Computed values

We ran HSE06 on cubic HfTcRuSb in F$\bar{4}$3m and found that its calculated E$_g$^dir is 0.23 eV, its calculated band gap including spin-orbit coupling is 0.21 eV and its calculated minimum direct band gap with spin-orbit coupling is 0.21 eV.
We ran r2SCAN+rVV10 on triclinic C$_{14}$H$_{32}$B$_2$MnO$_{18}$ in P$\bar{1}$ and found that its calculated E$_g$^dir is 1.74 eV.